Calculated properties

We ran MACE-MPA-0 (machine-learned potential) on RhCoAl2 (space group #123) (remark: without LO-TO splitting) and found that its top optical phonon is 349 cm⁻¹. We ran SevenNet-0 (machine-learned potential) on Zn2SSe (space group #156) (+2% uniaxial deformation along [11-20], cell otherwise fixed) (remark: without LO-TO splitting) and found that its top optical phonon is 256 cm⁻¹. We ran PBE on GaTa (space group #65) (+3% uniaxial deformation along [010], cell otherwise fixed) (remark: without LO-TO splitting) and found that its top optical phonon is 224 cm⁻¹. We ran PBE on a 2D form of BiAs3Se2Te4 (remark: without LO-TO splitting) and found that its top optical phonon is 202 cm⁻¹. We ran r2SCAN on InAlSb2 (space group #115) (uniaxial strain ε = +1.6% along [001]) (remark: without LO-TO splitting) and found that its top optical phonon is 312 cm⁻¹. When Pb4SSe3 (space group #187) is calculated with PBEsol (remark: without LO-TO splitting), the top optical phonon is 176 cm⁻¹. When Th2Zn (space group I4/mcm) is calculated with r2SCAN (remark: without LO-TO splitting), the top optical phonon is 155 cm⁻¹. When hcp hafnium is calculated with PBE (remark: without LO-TO splitting), the top optical phonon is 96 cm⁻¹.